Calculated properties

Compound; Space group; System; Functional; Remark; Result
Li₃SbO₄; I4/mmm, no. 139; -; DFT-PBEsol; -; hole mass (harmonic mean over directions) 1.205 m_e
Fe3Pd2Ni; Imma; +1.6% biaxial strain in the (001) plane, other dimensions held; DFT-r2SCAN; -; "density of states within about 0.4 eV of the Fermi level 0.655 states/eV per atom; spin polarisation near the Fermi level -60.22 %; largest spin moment on one atom 3.249 μB; energy relative to the unstrained cell 7.779 meV/atom; mean in-plane stress, positive in tension 5.783 GPa"
Ba₄Sr₃MgGe₄; Pm, no. 6; +0.75% (001) biaxial strain; MACE-MPA-0+D3(BJ) (machine-learned potential); -; "energy relative to the unstrained cell 0.530 meV/atom; mean in-plane stress, positive in tension 0.335 GPa"
TiNb₂NiCu₆; P4mm, no. 99; -; DFT-PBEsol; -; energy of formation 0.00 eV/atom
Sc₃CoPt₂; P4/mmm, no. 123; -; DFT (LDA); -; net moment 0.02 μB/atom
MoCu₂Co; Cmcm, no. 63; -; MACE-MPA-0 (machine-learned potential); -; "shear modulus (Hill average) 64.06 GPa; Young's modulus (Hill average) 173.0 GPa; Poisson's ratio (Hill average) 0.350; longitudinal speed of sound in a polycrystal 5.457 km/s; transverse speed of sound in a polycrystal 2.619 km/s; elastic Debye temperature 377.4 K"
MgZrPt₄Ga₂; Amm2, no. 38; +1% (001) biaxial strain; DFT-r2SCAN; -; "longest distance from Zr to its first shell of neighbours 2.958 Å; strain normal to the (001) plane -1.284 %"
Pt₂Sn₃; P2₁/m, no. 11; biaxially strained by +3% in the (010) plane, cell otherwise fixed; DFT-PBEsol; -; "density of states within about 0.2 eV of the Fermi level 0.387 states/eV per atom; energy relative to the unstrained cell 25.04 meV/atom; mean in-plane stress, positive in tension 5.338 GPa"
Ba2IrCuCd4; Amm2; -; SOGGA; doubtful: it includes the strain energy of another functional's geometry; energy of formation -0.13 eV/atom
LaPd₄Al₃; C2/m, no. 12; -2% (0001) biaxial strain; DFT-r2SCAN; -; "density of states within about 0.2 eV of the Fermi level 0.443 states/eV per atom; energy relative to the unstrained cell 9.604 meV/atom; mean in-plane stress, positive in tension -4.500 GPa"
ordered Hg₀.₃₇₅Mg₀.₆₂₅S₀.₈₇₅Se₀.₁₂₅; P3m1, no. 156; biaxially strained by +2% in the (0001) plane, cell otherwise fixed; rSCAN; -; mean electron mass 0.18 m_e
FeSbSe; P2₁/c, no. 14; -2.4% (001) biaxial strain; DFT-r2SCAN; -; mean electron mass 3.38 m_e
Co₅CuAl₄; P4/mmm, no. 123; -; PBEsol+SOC; -; density of states within about 0.2 eV of the Fermi level 0.743 states/eV per atom
Cs₂MgIBr₃; Immm, no. 71; pressurized to 1.5 GPa; DFT-r2SCAN; -; volume 37.2 Å³/atom
ZrCu₂Sb; P6₃/mmc, no. 194; -; PBEsol+SOC; -; calculated band gap 0.00 eV
ordered K₀.₅Na₀.₅AlGe; P4mm, no. 99; pressurized to 2 GPa; DFT-PBEsol; -; lowest optical phonon at the zone centre (negative if imaginary) 69.48 cm⁻¹
Sc₅Bi₄S; I4/mmm, no. 139; fixed Sc₅Sb₄S cell; r2SCAN+SOC; -; density of states within about 0.2 eV of the Fermi level 0.299 states/eV per atom
CoGe; P6/mmm, no. 191; -; DFT-r2SCAN; -; volume 13.5 Å³/atom
Y2Ni3MnGe4; P-4m2; -2.4% biaxial strain in the (001) plane, other dimensions held; DFT-r2SCAN; -; "density of states within about 0.2 eV of the Fermi level 0.446 states/eV per atom; largest spin moment on one atom 3.557 μB; mean in-plane stress, positive in tension -7.075 GPa"
InGaO3; P61; -2% uniaxial strain along [0001]; PET-MAD-S 1.6 (machine-learned potential); -; "energy relative to the unstrained cell 1.561 meV/atom; uniaxial stress, positive in tension -1.528 GPa"
AmS₂; P2₁/m, no. 11; -; DFT-PBEsol; not the ground state; energy of formation -1.54 eV/atom
UPt2Sn; P63/mmc; +0.8% biaxial strain in the (0001) plane; PBEsol+SOC; doubtful; "density of states within about 0.2 eV of the Fermi level 1.767 states/eV per atom; largest spin moment on one atom 0.509 μB; largest orbital moment on one atom, in size 0.440 μB"
Co₂RuSi₂; R3m, no. 160; -; PET-OMat-S (machine-learned potential); without LO-TO splitting; top optical phonon 367 cm-1
Ni₇Li₃; C2/m, no. 12; -; PET-OMat-S (machine-learned potential); -; energy of formation 0.02 eV/atom